At the optB88-vdW//r2SCAN+rVV10 level, the reaction HfCl4 → HfCl3* + Cl* at a full inhibitor layer of butylphosphonic acid (bound by BuPO3H2 + OH* → PC4H10O3* + H2O; 3.3 per nm²), less one molecule per cell, on non-crystalline HfO$_{2}$ with 6.7 surface OH groups per square nanometer (slab cell with a surface area of 1.19 nm²) (remark: not checked against measurements; an unconfirmed saddle; one patch of a glass that a learned potential made) shows an energy of the transition state with respect to the separated reactants of -1.65 eV, an activation energy E$_{a}$ referenced to the adsorbed state of 0.18 eV and a TS energy on the inhibited surface relative to that on the uninhibited surface, each at its best site of 0.36 eV.
According to RPBE//r2SCAN+rVV10, the reaction 1/2 Cl2(g) → Cl(surface) on initially bare cubic TaN(100), after adsorbing 1.3 Cl per nm² (0.77 nm² cell) (remark: not checked against measurements; the starting surface has a lower form) has a cumulative average reaction energy up to this coverage, starting from zero of -2.51 eV.
At the r2SCAN-D4//ωB97X-D3(BJ) level, the gas-phase EI fragmentation pathway SiF$_{2}$(OSiH$_{3}$) + e⁻ → [SiF$_{2}$]⁺ + SiH$_{3}$O + 2e⁻ (remark: not checked against measurements) shows a thermochemical onset at 0 K of 14.22 eV.
According to r2SCAN+rVV10, lone copper adatom on suspended monolayer graphene with a subnanometre pore of one missing C6 ring, its 6 rim atoms replaced by nitrogen (initial adsorption site, periodic layer of 66 atoms per supercell) has a vacuum level on the atom's side minus Fermi level of 4.03 eV.
According to HSE06 on r2SCAN geometries, an O atom (neighbours In at 2.14 Å (which has 6 O), In at 2.15 Å (4 O), In at 2.22 Å (6 O); 2.65 Å from the defect) at interstitial H (charge -1; as H on metal; nearest metals Zn at 1.7 Å, In at 1.8 Å, Zn at 3.0 Å, In at 3.2 Å and In at 3.3 Å) in amorphous In-Zn oxide (In:Zn = 2:1) (remark: such values missed their lab check; a learned potential made the glass; usually not the lowest form at this charge) has a C_Q(¹⁷O) of 4.37 MHz and a quadrupolar asymmetry parameter η$_{Q}$ of 0.08.
At the ωB97M-V//ωB97X-D3(BJ) level, gaseous AlH2(NMe2) (name: (dimethylamido)dihydridoaluminium) (remark: not checked against measurements) shows an adiabatic ionization potential of 8.11 eV.
At the PBEsol level, a single Sb adatom on α-cristobalite SiO2(101) with 4.9 F per nm² (prior to any reaction with the substrate) (remark: the same calculation in r2SCAN+rVV10 missed its lab check) shows an atomic binding energy to the surface, referenced to the atom in vacuum (positive if bound) of 0.03 eV.
At the optB88-vdW//rev-vdW-DF2 level, C$_{2}$H$_{5}$* → C$_{2}$H$_{4}$* + H* on Al-terminated RuAl(100) with 9.3 Al/nm² preadsorbed (lateral cell area: 1.07 nm²) (remark: the same calculation in rev-vdW-DF2 missed its lab check on clean surfaces' barriers) shows an activation energy from the adsorbed reactant of 1.62 eV, an E$_{a}$,rev (from separately adsorbed products) of 1.15 eV and a ΔE$_{a}$,app (covered − clean), with gas-phase reference states of 0.57 eV.
According to scalar-relativistic Hartree-Fock, a two-atom system of uncharged C and Na in free space (lowest electronic state found, unrestricted calculation) (remark: unlike r2SCAN's) has a N↑ − N↓ at 0.8 Å separation of 3, a N↑ − N↓ at 0.9 Å separation of 3 and a N↑ − N↓ at 1 Å separation of 3.
According to r2SCAN-D4//ωB97X-D3(BJ), the gas-phase dissociation InH2(NEtMe) → InH2 + NEtMe (remark: not checked against measurements) has a bond cleavage energy at 0 K of 2.44 eV.
According to ωB97M-V//ωB97X-D3(BJ), the gas-phase dissociative ionization e⁻ + tBu-dad → (CH3)2CNCHCHNC(CH3)3 + CH3⁺ + 2 e⁻ (parent molecule: 1,4-di-tert-butyl-1,4-diazabutadiene) has a thermochemical onset at 0 K of 12.59 eV.
At the r²SCAN level, an O atom (bonded to 3 Ga; 2.67 Å from the defect) at interstitial H (charge -1; as H on metal; nearest metals Zn at 1.7 Å, Ga at 1.8 Å, In at 2.6 Å, Ga at 3.2 Å and Zn at 3.2 Å) in amorphous In-Ga-Zn oxide (In:Ga:Zn = 3:1:2) (remark: such values missed their lab check; a learned potential made the glass; usually not the lowest form at this charge) shows a C_Q(¹⁷O) of 5.08 MHz and a quadrupolar asymmetry parameter η$_{Q}$ of 0.15.
At the PW6B95-D3(BJ)//ωB97X-D3(BJ) level, the reactant complex of the gas-phase insertion Ru(CH3)Cp(CO)2 + SiH2 → Ru(SiH2CH3)Cp(CO)2 (in the singlet electronic state) (remark: not checked against measurements) shows a relative enthalpy at 298 K (vs. separated reactants) of -69.3 kJ/mol.
At the RPBE//rev-vdW-DF2 level, *Al(CH$_{3}$)$_{2}$Cl$_{2}$ + *ScCl$_{2}$ → *Al(CH$_{3}$)Cl$_{2}$ + *Sc(CH$_{3}$)Cl$_{2}$ on the mixed Al/Sc-terminated Al$_{3}$Sc(111) surface (remark: the saddle is only one stage's, and another may be higher; DFT didn't follow the whole path) shows an E$_{TS}$ − E$_{IS}$, with the reactants adsorbed separately as the initial state of 0.88 eV.
According to B3LYP-D4/C-PCM with no outer waters, aqueous [La(H2PO4)(H2O)8]²⁺ (tricapped trigonal prismatic, singlet, ligand bound by 1 phosphoryl O, protonated at phosphoryl O ×2; ligand, in any protonation state: phosphate) has a harmonic wavenumber of the highest-frequency mode of 3842 cm⁻¹.
According to r²SCAN, titanium incorporated on the silicon sublattice in cubic CoSi$_{2}$ (cobalt disilicide) [Fm$\bar{3}$m, no. 225] has a Bader charge on Ti of 1.42 e, a μ(Ti) of 0.0 μ_B, an Ω$_{rel}$ of 5.8 Å³, a nearest Ti–Co separation of 2.35 Å and a nearest Ti–Si separation of 2.69 Å.
At the r²SCAN level, a nitrogen interstitial defect in wurtzite zinc oxide (overall spin moment 2 μB when the defect charge is +1, 1 μB when it is 0) (remark: such values missed their lab check) shows a relaxation energy in charge state +1, from the equilibrium geometry of charge state 0 of 0.89 eV, a Huang–Rhys factor S for relaxation in charge state +1 from the geometry of charge state 0 of 24, a ħΩ (charge +1, +1/0 configuration coordinate) of 32 meV and a ħΩ (charge 0, +1/0 configuration coordinate) of 35 meV.
At the r2SCAN+rVV10 level, a surface Zn atom (bonded to 3 O, and to N of the adsorbate; 1.5 Å below the adsorbate-free surface's top heavy atom) beside intact adsorbed Ti(NMe2)4 on bare non-crystalline InGaZnO$_{4}$ (θ = 0.86 nm⁻²) (remark: one small patch, and a learned potential made the glass; at best metastable, as a reacted form is lower) shows a smallest bond length d(Zn–O) of 1.95 Å, a maximum bond distance r$_{max}$(Zn–O) of 2.07 Å and a r(Zn_surf–N_ads) of 2.03 Å.
According to r2SCAN with semicore states, an O atom (bonded to 1 In and 2 Ga at 1.87 to 2.17 Å) in non-crystalline In-Ga oxide of metal composition In:Ga = 2:1 (sample 2, generated by quenching, no defect introduced) (remark: such values missed their lab check; a learned potential made the glass; the sign means little, as η is near 1) has a C_Q(¹⁷O) of -4.51 MHz.
At the PBEsol level, the rutile phase of TiO$_{2}$ (P21/c phase, (101) film, biaxial strain of -0.5%) (remark: not checked against measurements; its symmetry isn't settled) shows a lowest zone-center optical phonon frequency of the 24-atom cell without LO-TO splitting of 13 cm⁻¹ and a maximum optical phonon frequency at Γ (24-atom cell, LO–TO splitting neglected) of 802 cm⁻¹.
According to transition-state theory on optB88-vdW//r2SCAN+rVV10, the reaction Si-H* + GeH4 → Si-GeH3* + H2 on Si(110), with one H on each top Si atom (1.25 nm² cell, gas at 10 Pa) (remark: r2SCAN+rVV10 missed its lab check on sticking probabilities; an upper limit) has a log10 of the net turnover frequency in s⁻¹ at 150 °C, neglecting competing reactions of -21.9, a log10 of the net turnover frequency in s⁻¹ at 250 °C, neglecting competing reactions of -17.3, a log10 of the net turnover frequency in s⁻¹ at 350 °C, neglecting competing reactions of -14.1 and a log10 of the net turnover frequency in s⁻¹ at 450 °C, neglecting competing reactions of -11.8.
According to HSE06, an oxygen interstitial defect adjacent to oxygen incorporated on the nitrogen sublattice in beta-silicon nitride (charge 0, spin 1/2, on the N site with 3 Si at a mean 1.73 Å, about Cs symmetry, nucleus: Si with 1 O at 1.64 Å and 3 N at 1.71 to 1.73 Å, part of the defect, 1.64 Å from the atom with the most spin) has a spin density integrated over the atom's Voronoi cell of -0.010 electrons, a PAW-sphere s spin population of the atom of -0.002 electrons, a l = 1 component of the spin population in the atom's PAW sphere of -0.008 electrons and a d-projected spin magnetization within the atom's PAW sphere of 0.001 electrons.
At the optB88-vdW//rev-vdW-DF2 level, the reaction HfCl3* → HfCl2* + Cl* on Si-terminated HfSi(210) (axes b < c < a) (remark: the same calculation in rev-vdW-DF2 missed its lab check) shows an activation energy from the adsorbed reactant of 0.85 eV.
According to rev-vdW-DF2, the reaction Ni(tmeda)Cl2* → Ni(CH3N(CH2)CH2CH2N(CH3)CH3)Cl2* + H* on Al/Ni-terminated NiAl(110) precovered with 6.1 Cl per nm² (1.64 nm² cell, tmeda: tetramethylethylenediamine) (remark: this method missed its lab check on clean surfaces' barriers; the search may have missed a lower arrangement of the layer; the barrier may be too low, as DFT didn't follow the whole path; any barrier to entering the layer is left out) has a transition-state energy relative to the gas-phase reactant of -0.58 eV.